Co₂PtSi₆ (P3̄m1, no. 164) by MACE-MPA-0 (machine-learned potential) -> bulk elastic modulus 173 GPa
SnCSi₆ (R3m, no. 160) by GFN1-xTB (tight binding) -> bulk elastic modulus 98 GPa